Calculated properties

r²SCAN+D3(BJ) run on orthorhombic AlGaNP (No. 31) finished: density = 3.905 g/cm3, average nearest-neighbor distance = 2.017 Å, unit-cell parameter a = 3.471 Å, unit cell dimension b = 6.127 Å, length of lattice vector c = 5.666 Å, mean P-site bond distance (CN = 3) = 2.287 Å
DFT (r2SCAN) run on tetragonal AlBi5Y4 (No. 87) finished: density = 7.687 g/cm3, average nearest-neighbor distance = 3.072 Å, unit-cell parameter a = 9.915 Å, length of lattice vector c = 6.273 Å, mean Bi-site bond distance (CN = 6) = 3.138 Å